First-principles data

Within LDA, a two-dimensional structure of monoclinic NbWS<sub>4</sub> (Cm, monoclinic) (2 layers) is found to have a work function of 6.16 eV.
Within PBEsol, the (001) surface of monoclinic MoCrSi<sub>2</sub> (P2<sub>1</sub>, monoclinic) (9.4 Å film) is found to have a work function of 4.22 eV.
The (100) surface of tetragonal RuCuAl<sub>4</sub> (P4/nmm, tetragonal) (10.3 Å film) was studied in r2SCAN+SOC, where its work function equals 4.41 eV.
A sheet of Ge2RhVTe6 was studied in optB88-vdW, where its work function equals 5.12 eV.